We ran PBEsol on HSE06 geometries on gallium-site rhodium in GaN (gallium nitride) (charge 0, spin 1, about C3v symmetry, nucleus: Ga with 4 N at 1.94 to 1.96 Å, 3.22 Å from the atom with the most spin, mean of 3 alike) (remark: the sign means little, as η is near 1) and found that its CQ(⁶⁹Ga) is 6.39 MHz.